[RPBE//r²SCAN+rVV10] α-quartz SiO2(10-10) with 7.6 vicinal silanols per nm², etch step (*O)3Si(OH) + HF(g) + H2O(g) → (*O)2SiF(OH) + *OH + H2O(g) (HF breaking the Si-O back bond, with H2O as the proton's relay), 1.31 nm² cell (remark: not checked against measurements; a better way to the gas may need less): desorption energy of the gaseous product = 0.03 eV
[r²SCAN+rVV10] Si(100)-(2×1) fully covered by NH2–Si–Si–H dimers, all oriented the same way within the row, etch step (*Si)2(*SiH)Si(NH2) + HF(g) + HF(g) → (*Si)(*SiH)SiF(NH2) + *SiH + HF(g) (HF breaking the Si-Si back bond, with a second HF as the proton's relay), 1.18 nm² supercell (remark: not checked against measurements; a better way to the gas may need less): desorption energy of the gaseous product = 0.39 eV
[HSE06-D3(BJ)//r²SCAN+rVV10] NH2/NH-terminated β-Si3N4(0001) (6.0 and 6.0 nm⁻², respectively), reaction N-SiH2I* + NH2 → N-SiH2(NH2)* + I (ligand's substitution by a radical; following N-H* + SiH2I2 → N-SiH2I* + HI; the grafted Si is bonded to one NH of the surface), 1.50 nm² surface cell (remark: not checked against measurements; its electronic state is in doubt; the products apart lie too high, without the free I atom's spin-orbit coupling): desorption energy of the gaseous product = 0.48 eV